* beta-PbO (Pbcm), Re substituting for Pb, 1 in 16: r²SCAN+rVV10 net spin moment of the cell 1 μB, largest spin moment on one atom 0.067 μB
* LuScTa2O8 (No. 3): LMBJ mean electron effective mass 2.14 electron masses
* Ti2Ir3Sn2 (No. 160): PET-OMat-S (machine-learned potential) formation energy -0.61 eV per atom
* RhCoCuAl3 (010) surface (No. 38), 8.3 Å thick layer: r²SCAN density of states within about 0.2 eV of the Fermi level 0.382 states/eV per atom
* ordered Sr0.5Ca0.5O2 (No. 5): HISS theoretical widest gap near the Fermi level 6.215 eV, theoretical gap between filled and empty levels 6.215 eV
* SrAuP (Cmc21), (010) surface, 11.5 Å film: MS1 ionization potential 3.92 eV
* Sr3Mn2FeO9 (P3m1): HISS largest spin moment on one atom 3.711 μB
* Au5Al (No. 189): PBEsol bulk modulus 166 GPa
* NbV2Al (Fm-3m): r²SCANh theoretical widest gap near the Fermi level 1.321 eV, theoretical gap between filled and empty levels 1.321 eV, largest spin moment on one atom 2.395 μB
* MgBeSe2 (010) surface (No. 8), 3.8 Å thick layer: r²SCAN ionization potential 6.54 eV
* KLi6IrO6 (No. 166), neutral vacant O site, 28 atoms per supercell: r²SCAN-L density of states within about 0.4 eV of the Fermi level 0.247 states/eV per atom, spin polarisation near the Fermi level -83.90 %, net spin moment of the cell 4 μB, largest spin moment on one atom 1.382 μB
* Al2BAs3 (100) surface (No. 44), 11.2 Å thick layer: PBEsol ionization potential 5.18 eV